At the r2SCAN+U level, a random solid solution of (Fe0.25Ga0.75)2O3 (No. 167) shows a mean abs. μ_spin in Fe spheres of 3.94 Bohr magnetons and a mean abs. μ_spin in O spheres of 0.06 Bohr magnetons. According to r2SCAN+U, a random solid solution of Co0.5Zn0.5PtF6 (No. 148) has a mean abs. μ_spin in Co spheres of 2.64 Bohr magnetons.